Relaxed structures from a DFT study of these cases:
- the reaction Zr(CH3COO)* + F* + CH3COOH(g) → Zr(CH3COO)2* + HF(g) at a top Zr atom (originally bonded to 6 F; already out on the surface, 6.4 Å from its lattice site) on fluorinated monoclinic ZrO2(-111), with 18.0 F per nm²
- the reaction Zr(CH3COO)2* + 2 F* → Zr vacancy + ZrF2(CH3COO)2(g) at a top Zr atom (originally bonded to 6 F; already out on the surface, 6.4 Å from its lattice site) on fluorinated monoclinic ZrO2(-111), with 18.0 F per nm²
- the reaction Zr* + 4 F* → Zr vacancy + ZrF4(g) at a top Zr atom (originally bonded to 6 F; already out on the surface, 6.4 Å from its lattice site) on fluorinated monoclinic ZrO2(-111), with 18.0 F per nm²
- the reaction Zr* + 4 F* + 2 CH3COOH(g) → Zr vacancy + ZrF2(CH3COO)2(g) + 2 HF(g) at a top Zr atom (originally bonded to 6 F; already out on the surface, 6.4 Å from its lattice site) on fluorinated monoclinic ZrO2(-111), with 18.0 F per nm²
- a top Zr atom (originally bonded to 6 F; already out on the surface, 6.4 Å from its lattice site) carrying 1 CH3COO (the surface has 1 F fewer) on fluorinated monoclinic ZrO2(-111), with 18.0 F per nm²
- a top Zr atom (originally bonded to 6 F; already out on the surface, 6.4 Å from its lattice site) carrying 2 CH3COO (the surface has 2 F fewer) on fluorinated monoclinic ZrO2(-111), with 18.0 F per nm²

They can include metastable forms and reference structures, such as a clean host or a free molecule. Learned potentials proposed many of the starting structures, and made any amorphous part.

A slab (C4F46H6O52Zr36), relaxed in r2SCAN+rVV10 with the first 48 atoms held:
144
Lattice="11.9703 0 0 -4.9808 11.1149 0 0 0 30" pbc="T T F"
F 9.416 1.998 6.005
F 3.769 5.708 6.004
F -1.879 9.416 6
F 6.556 1.361 6.582
F 0.907 5.067 6.582
F 7.224 8.771 6.582
F 2.499 2.951 6.812
F 8.819 6.657 6.812
F 3.168 10.36 6.813
F -0.054 2.424 6.918
F 6.268 6.127 6.92
F 0.618 9.832 6.919
F 1.662 0.015 7.116
F 7.983 3.722 7.116
F 2.332 7.427 7.116
F 10.669 0.321 7.457
F 5.018 4.027 7.457
F -0.633 7.733 7.457
Zr 9.733 2.516 7.792
Zr 4.082 6.221 7.793
Zr -1.568 9.925 7.79
O 4.276 0.652 7.855
O -1.375 4.358 7.854
O 4.945 8.062 7.856
Zr 6.382 0.217 8.083
Zr 0.73 3.923 8.081
Zr 7.05 7.628 8.082
Zr 3.832 2.529 8.253
Zr -1.818 6.235 8.253
Zr 4.502 9.94 8.254
F 8.421 0.907 8.529
F 2.77 4.612 8.528
F -2.88 8.319 8.529
Zr 0.496 0.382 8.725
Zr 6.815 4.087 8.724
Zr 1.165 7.793 8.724
F 1.828 2.098 8.913
F 8.149 5.802 8.914
F 2.499 9.507 8.915
O 5.924 2.207 8.965
O 0.273 5.912 8.964
O 6.593 9.617 8.966
O -0.662 2.122 9.224
O 5.658 5.827 9.225
O 0.008 9.533 9.225
O 8.57 3.279 9.473
O 2.92 6.984 9.473
O -2.73 10.69 9.473
O 3.829 2.961 10.222
O -1.798 6.643 10.2
O 4.527 10.401 10.198
O 6.641 0.253 10.507
O 1.014 3.918 10.547
O 7.339 7.654 10.518
O 0.224 0.293 10.83
O 6.548 4.004 10.833
O 0.891 7.706 10.838
Zr 5.522 2.044 11.14
Zr -0.065 5.717 11.146
Zr 6.211 9.428 11.137
O 4.918 7.87 11.224
O 4.237 0.468 11.324
Zr -0.259 2.347 11.297
Zr 6.027 6.069 11.308
Zr 0.38 9.792 11.341
O -1.374 4.144 11.368
Zr 8.626 3.55 11.534
Zr 2.946 7.233 11.519
Zr -2.695 10.971 11.546
O 9.737 1.736 11.602
O 4.077 5.438 11.56
O -1.579 9.15 11.574
Zr 8.431 0.161 11.748
Zr -2.862 7.574 11.744
Zr 2.791 3.86 11.869
O 8.095 5.609 12.041
O 2.418 9.363 12.018
O 1.765 1.88 12.11
O 7.298 1.96 12.326
O 1.701 5.67 12.338
O -3.984 9.378 12.369
O -1.162 6.636 12.668
O 5.149 10.309 12.702
O 4.522 2.943 12.76
F -0.267 2.482 13.399
O 6.031 6.38 13.383
O 0.452 10.129 13.44
O 3.449 7.679 13.523
O 8.789 3.701 13.66
O -2.295 11.046 13.695
O -3.232 7.408 13.883
O 8.114 0.07 13.965
O 2.346 3.65 14.014
Zr 7.768 5.444 14.119
F 0.867 7.522 14.053
Zr 2.188 9.256 14.134
O 0.207 0.02 14.339
Zr 1.472 1.668 14.317
F -0.055 5.016 14.297
Zr 7.753 2.157 14.509
F 6.262 8.772 14.543
O 6.484 3.856 14.555
Zr -1.189 6.897 14.644
Zr -3.54 9.407 14.588
F 5.693 1.378 14.723
Zr 5.266 10.81 14.691
Zr 4.522 3.413 14.793
O 3.975 5.342 14.868
Zr 4.807 7.148 14.899
F 9.8 1.641 15.007
Zr 1.81 5.522 14.996
O -1.477 8.852 15.047
Zr -0.687 10.749 15.191
F 3.367 1.734 15.369
F 3.968 9.282 15.393
F 9.429 5.571 15.465
F 6.78 6.324 15.771
F 2.675 7.24 15.82
F 1.15 9.729 15.817
F 0.691 2.24 15.963
F -2.793 10.755 16.045
F 0.155 6.512 16.155
F 7.98 8.447 16.349
F 7.664 2.13 16.43
F 1.984 4.552 16.599
O 5.844 10.553 16.68
O 4.977 3.586 16.827
F 5.047 7.564 16.916
F 4.592 0.152 17.006
C 5.679 3.983 17.815
C 6.377 10.422 17.835
O 6.07 5.173 17.927
Zr 6.882 7.184 17.932
F 8.668 6.543 18.044
H 0.513 1.059 18.079
O 6.649 9.306 18.336
C 11.663 0.552 18.593
H 10.809 1.227 18.551
H 5.677 2.004 18.619
C 6.016 3.001 18.884
H 7.095 3.01 19.04
H -0.028 0.326 19.617
H 5.552 3.333 19.816
F 6.437 7.122 19.768

A slab (C4F46H6O52Zr36), relaxed in r2SCAN+rVV10 with the first 48 atoms held:
144
Lattice="11.9703 0 0 -4.9808 11.1149 0 0 0 30" pbc="T T F"
F 9.416 1.998 6.005
F 3.769 5.708 6.004
F -1.879 9.416 6
F 6.556 1.361 6.582
F 0.907 5.067 6.582
F 7.224 8.771 6.582
F 2.499 2.951 6.812
F 8.819 6.657 6.812
F 3.168 10.36 6.813
F -0.054 2.424 6.918
F 6.268 6.127 6.92
F 0.618 9.832 6.919
F 1.662 0.015 7.116
F 7.983 3.722 7.116
F 2.332 7.427 7.116
F 10.669 0.321 7.457
F 5.018 4.027 7.457
F -0.633 7.733 7.457
Zr 9.733 2.516 7.792
Zr 4.082 6.221 7.793
Zr -1.568 9.925 7.79
O 4.276 0.652 7.855
O -1.375 4.358 7.854
O 4.945 8.062 7.856
Zr 6.382 0.217 8.083
Zr 0.73 3.923 8.081
Zr 7.05 7.628 8.082
Zr 3.832 2.529 8.253
Zr -1.818 6.235 8.253
Zr 4.502 9.94 8.254
F 8.421 0.907 8.529
F 2.77 4.612 8.528
F -2.88 8.319 8.529
Zr 0.496 0.382 8.725
Zr 6.815 4.087 8.724
Zr 1.165 7.793 8.724
F 1.828 2.098 8.913
F 8.149 5.802 8.914
F 2.499 9.507 8.915
O 5.924 2.207 8.965
O 0.273 5.912 8.964
O 6.593 9.617 8.966
O -0.662 2.122 9.224
O 5.658 5.827 9.225
O 0.008 9.533 9.225
O 8.57 3.279 9.473
O 2.92 6.984 9.473
O -2.73 10.69 9.473
O 3.832 2.965 10.219
O -1.808 6.647 10.201
O 4.525 10.403 10.195
O 6.654 0.243 10.517
O 1 3.905 10.529
O 7.337 7.644 10.516
O 0.228 0.302 10.834
O 6.557 4.009 10.836
O 0.888 7.717 10.832
Zr 5.533 2.037 11.13
Zr -0.076 5.719 11.137
Zr 6.206 9.426 11.141
O 4.922 7.856 11.239
O 4.247 0.469 11.321
Zr -0.26 2.348 11.3
Zr 6.028 6.069 11.319
Zr 0.387 9.783 11.338
O -1.382 4.148 11.367
Zr 8.623 3.559 11.543
Zr 2.944 7.23 11.522
Zr -2.693 10.968 11.533
O 9.739 1.74 11.625
O 4.088 5.434 11.586
O -1.577 9.144 11.557
Zr 8.447 0.151 11.76
Zr -2.869 7.579 11.752
Zr 2.774 3.873 11.851
O 2.439 9.339 12.036
O 1.782 1.894 12.124
O 8.08 5.63 12.075
O 7.302 1.963 12.337
O 1.69 5.674 12.259
O -3.994 9.367 12.354
O 4.544 2.964 12.735
O -1.171 6.638 12.679
O 5.136 10.268 12.692
F -0.232 2.556 13.394
O 6.017 6.358 13.447
O 0.469 10.095 13.43
O 3.45 7.601 13.56
O -2.285 10.984 13.621
O 8.768 3.731 13.665
O -3.229 7.441 13.933
O 8.127 0.058 13.984
O 2.387 3.736 14.027
F 0.867 7.526 14.069
Zr 2.216 9.224 14.144
Zr 7.781 5.467 14.166
O 0.196 0.063 14.278
Zr 1.473 1.665 14.311
F -0.006 5.062 14.336
Zr 7.763 2.157 14.518
Zr -1.172 6.934 14.65
F 6.296 8.789 14.618
Zr -3.528 9.468 14.579
F 5.739 1.366 14.662
Zr 4.542 3.445 14.72
O 6.508 3.877 14.675
Zr 5.254 10.85 14.711
F 9.812 1.703 14.939
Zr 4.829 7.16 14.957
F 3.431 1.721 15.145
O 4.016 5.341 15.122
O -1.488 8.894 15.101
Zr -0.654 10.775 15.127
Zr 1.822 5.513 15.151
F 4.008 9.236 15.397
F -2.502 5.594 15.483
F 1.187 9.784 15.803
F 0.743 2.338 15.937
F 6.825 6.348 15.874
F 2.635 7.293 15.859
F -2.793 11.006 15.885
F 0.138 6.549 16.203
F 7.672 2.032 16.436
O 7.974 8.879 16.567
F 5.702 10.701 16.586
O 4.788 2.966 16.79
F 1.942 4.589 16.774
F 4.5 0.046 16.997
F 4.99 7.34 17.063
H 0.799 0.258 17.788
C 5.459 3.371 17.768
O 5.919 4.556 17.796
C 7.746 9.254 17.767
F 8.401 6.01 18.172
Zr 6.559 6.469 18.185
H -2.667 10.618 18.236
C -3.75 10.54 18.342
O 7.104 8.478 18.531
H 5.204 1.528 18.794
H 6.807 2.287 18.942
C 5.731 2.469 18.916
H -4.043 10.588 19.386
H 5.46 2.971 19.846
F 5.895 6.346 19.952
